Computed values

At the HISS level, Zr6CN2 [P-31m] shows a density of states within about 0.4 eV of the Fermi energy of 0.564 states/eV per atom.
At the PBEsol level, orthorhombic SrPd2Al [Pmmn] shows a density of states within about 0.4 eV of the Fermi energy of 0.377 states/eV per atom.
According to HSE06, TiTaNbCo [F-43m] has a density of states within about 0.4 eV of the Fermi energy of 0.817 states/eV per atom.
According to WC, trigonal Zr3Ti3CN2 [P31m] (1:1 superlattice) has a density of states within about 0.4 eV of the Fermi energy of 0.846 states/eV per atom, a spin polarization near the Fermi level of -1.20 % and a highest spin moment of any atom of 0.061 μB.
According to optB88-vdW, monoclinic HfZrGe2 [P21/m] (4:4 superlattice) has a density of states within about 0.4 eV of the Fermi energy of 0.306 states/eV per atom.
According to LDA, trigonal ZrNbC [P-3m1] (4:4 superlattice) has a density of states within about 0.4 eV of the Fermi energy of 0.764 states/eV per atom.
At the rev-vdW-DF2 level, orthorhombic WRh2Co [Ama2] shows a density of states within about 0.4 eV of the Fermi energy of 0.766 states/eV per atom, a spin polarization near the Fermi level of -4.02 % and a highest spin moment of any atom of 0.701 μB.
According to r2SCAN, orthorhombic TaTeS3 [Ama2] has a density of states within about 0.4 eV of the Fermi energy of 0.277 states/eV per atom.
At the LDA level, trigonal Hf3Zr3CN [P312] (2:2 superlattice) shows a density of states within about 0.4 eV of the Fermi energy of 0.802 states/eV per atom.
At the PBEsol+SOC level, USi2 [I41/amd] shows a density of states within about 0.4 eV of the Fermi energy of 1.747 states/eV per atom.
According to TASK, cubic HfPd3 [Pm-3m] has a density of states within about 0.4 eV of the Fermi energy of 0.330 states/eV per atom.
According to HSE06, trigonal HfNiCuAl [P-3m1] has a density of states within about 0.4 eV of the Fermi energy of 0.343 states/eV per atom.
According to vdW-DF-cx, B1 InSb has a density of states within about 0.4 eV of the Fermi energy of 0.607 states/eV per atom.
At the PBEsol level, Fe2NiGa [F-43m] shows a density of states within about 0.4 eV of the Fermi energy of 0.698 states/eV per atom, a spin polarization near the Fermi level of -27.18 %, a highest spin moment of any atom of 2.571 μB, a magnetocrystalline anisotropy energy (MAE, easy axis positive) of 0.000 meV/atom, a magnetocrystalline anisotropy energy density (positive for an easy axis) of 0.000 MJ/m³ and an orbital part of the moment on the most strongly magnetic element of 0.042 μB.
According to r2SCAN, Hf2NiCu3AlGa [P3m1] (2 + 2 superlattice) has a density of states within about 0.4 eV of the Fermi energy of 0.396 states/eV per atom.
According to MVS, K2NbCl2Br4 [C2/m] has a density of states within about 0.4 eV of the Fermi energy of 0.794 states/eV per atom.